DFT results

| Compound | Symmetry | Functional | Result |
|---|---|---|---|
| HgLiPO4 | I-4, tetragonal | r2SCAN + SOC | spin splitting of the valence band 35 meV; spin-splitting coefficient α_VB 0.13 eV Å; spin-splitting energy ΔE (CB) 0.00 meV |
| AuFrO2 | Cmcm, orthorhombic | r2SCAN + SOC | spin splitting of the valence band 0.00 meV; spin-splitting coefficient α_VB 0.00 eV Å; spin-splitting energy ΔE (CB) 0.00 meV; coefficient α of the linear-in-k spin splitting in the conduction band 0.00 eV Å |
| C12H11NO2S | P-1, triclinic | r2SCAN + SOC | spin splitting of the valence band 0.00 meV; spin-splitting coefficient α_VB 0.00 eV Å; spin-splitting energy ΔE (CB) 0.00 meV; coefficient α of the linear-in-k spin splitting in the conduction band 0.00 eV Å |
| In2CdGeN4 | I-42m, tetragonal | r2SCAN + SOC | spin splitting of the valence band 0.00 meV; spin-splitting coefficient α_VB 0.07 eV Å; spin-splitting energy ΔE (CB) 0.00 meV |